DFT results

Crystal & Functional & Remark & Formation energy w.r.t. CH$_4$(g) + H$_2$(g) [eV] \\
\hline
CHCHCHCHCCH$_2$C on the (100) surface of iridium & optB88-vdW//rev-vdW-DF2 & the same calculation in rev-vdW-DF2 missed its lab check & 5.36 \\